DFT results

According to band alignment in G0W0 (on r²SCAN's bands), a (100)-oriented surface of cubic BaSnO3 (space group Pm-3m, cubic) (remark: from the mean of two faces 2.0 eV apart) has an E_vac − E_VBM at the G0W0 level of 6.28 eV and an E_vac − E_CBM (G0W0, most stable face) of 3.16 eV. In experiments on BaSnO3 (Pm-3m), the ionisation energy is 7.01 eV and the electron affinity is 3.91 eV.